N-type carriers in AsMg<sub>2</sub>P<sub>3</sub>Si<sub>2</sub> (C2) was studied in HSE06+SOC, where its thermopower at 900 K for a doping level of 1e+18 cm⁻³ equals -520 μV/K, its thermopower at 900 K for a doping level of 1e+19 cm⁻³ equals -325 μV/K and its thermopower at 900 K for a doping level of 1e+20 cm⁻³ equals -164 μV/K.

Mn<sub>2</sub>PtTi<sub>3</sub> (P4/mmm) was studied in r2SCAN meta-GGA, where its Tc with μ* = 0.10 equals 0.00 K and its Tc with μ* = 0.16 equals 0.00 K.